DFT results

[r²SCAN] Li3BaGe2 (C2/m), (40-1) surface: vacuum work function = 2.3 eV
[r2SCAN+rVV10] rhombohedral PdAl, (52-70) facet: vacuum work function = 4.8 eV
[r²SCAN] Tb2Ir2Hg (C2/c), (11-1) surface: vacuum work function = 3.6 eV
[r²SCAN] L10 FeNi (P4/mmm), (101) surface: vacuum work function = 4.9 eV
[r²SCAN] Ti2NbO6 (P-31m), (21-31) surface: vacuum work function = 4.3 eV
[r2SCAN+rVV10] Zr2In3 (P4/m), (121) facet: vacuum work function = 4.2 eV
[r2SCAN+rVV10] Ac5Te7 (C2/m), (11-1) facet: vacuum work function = 3.2 eV
[GGA-PBEsol] MgZr8 (Cmcm), (131) facet: vacuum work function = 3.5 eV
[r²SCAN] AcAl12 (I4/mmm), (310) facet: vacuum work function = 4.0 eV
[r2SCAN+rVV10] CaTl2Bi (P4/mmm), (112) facet: vacuum work function = 3.6 eV
[r²SCAN] Nb6AuSb (Pm-3), (201) surface: vacuum work function = 4.1 eV
[r²SCAN] VIr2Al8 (Immm), (110) surface: vacuum work function = 4.2 eV
[r²SCAN] Ta4NiAl (P4/nbm), (332) facet, no spin: vacuum work function = 4.3 eV
[r²SCAN] Ni3RhGe2 (Pmc21), (010) surface, no spin: vacuum work function = 4.8 eV
[r²SCAN] Zr4PtGa (I422), (112) surface: vacuum work function = 3.7 eV
[r2SCAN+rVV10] GdFeO3-type LaTiO3, (121) facet: vacuum work function = 2.9 eV
[r²SCAN] Fe5Si (P-3m1), (10-13) facet: vacuum work function = 4.0 eV
[r²SCAN] PdZnIn (Pnma), (210) facet: vacuum work function = 4.3 eV
[GGA-PBEsol] MgZrBi (P4/nmm), (001) facet: vacuum work function = 3.8 eV
[RPBE] SnBi (I-4m2), (100) facet: vacuum work function = 4.0 eV
[r²SCAN] Mg3In2Ge3 (Pnma), (100) facet, another cut: vacuum work function = 4.3 eV
[r²SCAN] ScNi2Al (Fm-3m), (110) facet, no spin: vacuum work function = 3.9 eV
[r²SCAN] Pt5Se8 (F-43m), (100) facet: vacuum work function = 5.1 eV
[GGA-PBEsol] Ba3Sn5 (Cmcm), (111) facet: vacuum work function = 2.5 eV